crystal, symmetry, theory, remark, "E_mix (ref. ZrSeTe and HfSeTe, both P3m1) [meV per atom]"
Hf2ZrSe3Te3, P31m, PET-OMAD-S (machine-learned potential), doubtful: it includes the strain energy of another functional's geometry, 0.318